{"compound": "KTlCo2Cl6", "space_group": "C2/c", "method": "r2SCAN+U+rVV10", "nearest neighbours (Co–Cl) [Å]": 2.23, "nearest neighbours (K–Cl) [Å]": 2.97, "nearest neighbours (Tl–Cl) [Å]": 3.15}
{"compound": "Sc11Ni4Cu9", "space_group": "Cmmm", "method": "DFT (r2SCAN)", "nearest neighbours (Sc–Ni) [Å]": 2.57, "nearest neighbours (Ni–Cu) [Å]": 2.59, "nearest neighbours (Cu–Cu) [Å]": 2.72, "nearest neighbours (Sc–Cu) [Å]": 2.76}
{"compound": "TlNi2S3", "space_group": "P-3m1", "method": "DFT (r2SCAN)", "nearest neighbours (Ni–S) [Å]": 2.20, "nearest neighbours (Tl–Ni) [Å]": 2.98}
{"compound": "Tm2YbSe4", "space_group": "Pnma", "method": "r2SCAN+rVV10", "nearest neighbours (Tm–Se) [Å]": 2.78, "nearest neighbours (Yb–Se) [Å]": 2.93}